Computed values

Task: estimate the HSE06-D3(BJ)//r²SCAN+rVV10 result for the reaction Zr-O-H* + SiH3(NiPr2) → Zr-O-SiH3* + HNiPr2 (next cycle's ligand exchange; following O-H* + ZrCl4 → O-ZrCl3* + HCl and then O-ZrCl3* + H2O → O-ZrCl2(OH)* + HCl and then O-ZrCl2(OH)* + H2O → O-ZrCl(OH)2* + HCl and then O-ZrCl(OH)2* + H2O → O-Zr(OH)3* + HCl; the grafted Zr is bonded to one O and one OH of the surface) on α-cristobalite SiO₂(101) with a single-silanol density of 4.9 nm⁻² (slab area 1.63 nm² per cell).
Answer: calculated energy gap of the unreacted thin slab including surface states 7.47 eV, pre-reaction HOMO level of the slab relative to E_vac -8.60 eV, lowest unoccupied eigenvalue of the slab prior to the step (E_vac = 0) -1.13 eV, calculated electronic gap of the thin slab model with its surface states following the reaction and release of any volatile product 7.03 eV, energy of the slab's highest occupied state with respect to vacuum after reaction and desorption of any gaseous byproduct -8.21 eV and vacuum-referenced LUMO level of the slab after the step and desorption of any gaseous product -1.18 eV